{"formula": "S substituting for Cu at the coincidence interface of Al-terminated θ-CuAl2(001) with O-terminated α-quartz SiO2(0001)", "case": "one solute atom per 1.08 nm², matched at 3:5 surface cells, rotated by 15°, SiO2 strained by 3.5% and -0.4%", "xc": "DFT-r2SCAN", "remark": "not checked against measurements; an idealized interface, with no sites tried inside the SiO2; the partner has distorted; the conductor would break within itself first; the fracture surfaces are metastable; the bare oxygen-rich face may have a lower form", "free-surface segregation energy from its most stable form, off the lattice sites beside an empty Cu site, in bulk CuAl2 (negative if bound) (solute on the CuAl2 fracture surface) [eV]": -2.15}